C49 hafnium disilicide (+1.5% biaxial strain in the (010) plane, other dimensions held) was studied in LDA (VWN), where its average DOS within approximately ±0.2 eV of the Fermi level equals 0.274 states/eV per atom.
Sr2HfO4 (Pbam) was studied in GGA-PBEsol, where its lowest q = 0 optical phonon frequency ν_opt (minus sign if imaginary) equals 59.96 1/cm, its average κL at 300 K equals 6.663 W/m-K and its average lattice thermal conductivity of the isotopically pure crystal at 300 K equals 6.681 W/m-K.
Within GLLB-SC, ZnMoN2 (P63/mmc) is found to have an effective mass of electrons of 0.53 m_e.
Within PET-OMAD-S (machine-learned potential), LaPt3Ga4 (P4/mmm) is found to have a C44 of 21.41 GPa, a Poisson's ratio from the Hill-averaged bulk and shear moduli of 0.446, a longitudinal wave velocity of the polycrystalline aggregate of 3.475 km/s, a transverse wave speed cT in a polycrystalline solid of 1.087 km/s and a Debye temperature (elastic) of 138.9 K.